Calculations on trigonal Cu2GaSc3 (space group P-3m1) with DFT-r2SCAN yield an avg. Bader charge (Sc) of 1.48 e, an avg. Bader charge (Cu) of -1.41 e and an avg. Bader charge (Ga) of -1.62 e.
With DFT-r2SCAN, we obtain for tetragonal Fe8V4Y (space group I4/mmm) an avg. Bader vol. (Y) of 14.7 Å3, an avg. Bader vol. (V) of 11.7 Å3 and an avg. Bader vol. (Fe) of 14.3 Å3.
Calculations on monoclinic Cl4CuFr (space group C2/c) with r2SCAN+rVV10 yield an energy above the convex hull of 34 meV per atom, a crystal density of 4.09 g/cc and a SOC-corrected formation energy of -1.212 eV atom⁻¹.
With DFT-r2SCAN, we obtain for monoclinic AgGeO5Ta (space group C2/c) a Ta-site Vzz of -19.8 ×10²¹ V/m², a η of the EFG at Ta of 0.81, a magnitude of the Ta quadrupole coupling constant of 1514 MHz and a highest Ta NQR frequency of 301 MHz.